Calculated properties

BaTh2NpN5 (space group Immm) by DFT-r2SCAN -> electron mass (along c) 0.27 m_e, electron mass (along b) 1.1 m_e, electron mass (along a) 1.2 m_e
MgCdSeS (space group P3m1) by r2SCAN+rVV10 -> electron mass (in the ab plane) 0.20 m_e, electron mass (along c) 0.21 m_e
PbYGaCl6 (space group P4_2nm) by r2SCAN+rVV10 -> electron mass (in the ab plane) 0.74 m_e, electron mass (along c) 4.4 m_e
C24H26N4S2 (space group P-1) by r2SCAN+rVV10 -> electron mass (at 7° from a) 1.6 m_e, electron mass (at 4° from b) 18 m_e